Simulation summary

Formula	System	Method	Shortest bond from adsorbate N to surface In [angstrom]	N-H(ads)···F hydrogen bond length (shortest, H···F) [angstrom]	Largest change in d(Si–N) from the free to the adsorbed molecule [angstrom]	Largest change in d(N–H) from the free to the adsorbed molecule [angstrom]	Largest change in d(Si–C) from the free to the adsorbed molecule [angstrom]
SiMe3(NHSiMe3) adsorbed on fluorinated bixbyite In2O3(111), with 3.4 bridging F per nm²	coverage 0.56 per nm², intact	r²SCAN+rVV10	2.65	2.03	0.074	0.020	-0.013